DFT results

La4 O4 S2 Se1 (space group Amm2) | HSE06 | theoretical least direct gap: 3.17 eV
As1 Ga1 O4 (space group P-421m) | HSE06 | theoretical least direct gap: 2.74 eV
O6 Sc2 Te1 (space group P42/mnm) | HSE06 | theoretical least direct gap: 4.43 eV | density: 4.93 g/cm³ | energy above competing phases: 13 meV/atom
As7 Se18 Tb19 (space group Cm) | HSE06 (remark: 4f levels left out) | theoretical least direct gap: 1.19 eV | theoretical band gap with spin-orbit coupling: 0.66 eV
Ba2 F3 Lu1 O6 Si2 (space group P4/mmm) | HSE06 | theoretical least direct gap: 6.38 eV | theoretical band gap with spin-orbit coupling: 5.78 eV
Cs2 Hf2 Te5 (space group C2/m) | HSE06 | theoretical least direct gap: 0.68 eV | theoretical band gap with spin-orbit coupling: 0.40 eV
Zn2SiO4 (space group I-42d) | HSE06 | theoretical least direct gap: 4.81 eV; vs measured: Zn2SiO4 (willemite, R-3): band gap 5.4 eV
WO3 (space group R3) | HSE06 | theoretical least direct gap: 4.58 eV; vs measured: WO3 (P21/c): smallest direct gap 3.5 eV (direct optical gap, photoelectrochemical)
Ca2 Hf3 S8 (space group Pbam) | r2SCAN | theoretical least direct gap: 1.98 eV
Ba1 Be3 O4 (space group P-62c) | HSE06 | theoretical least direct gap: 5.97 eV | theoretical band gap with spin-orbit coupling: 5.87 eV
K1 Li1 O1 (space group P4/nmm) | HSE06 | theoretical least direct gap: 5.10 eV
Se2 Si1 (space group I-42d) | HSE06 | theoretical least direct gap: 3.33 eV | theoretical band gap with spin-orbit coupling: 3.21 eV; vs measured: Se2 Si1 (phase not stated): band gap 2.4 eV
K1 Sc1 Te2 (space group I4/mcm) | HSE06 | theoretical least direct gap: 2.09 eV | theoretical band gap with spin-orbit coupling: 2.04 eV
Cs2Ba2SrO4 (space group R3m) | HSE06 | theoretical least direct gap: 2.86 eV | theoretical band gap with spin-orbit coupling: 2.46 eV
As3 Cd2 Sb1 Si2 (space group Pc) | HSE06 | theoretical least direct gap: 1.40 eV | theoretical band gap with spin-orbit coupling: 1.28 eV
(C2H6)(S12) (space group R-3m) | HSE06 | theoretical least direct gap: 3.47 eV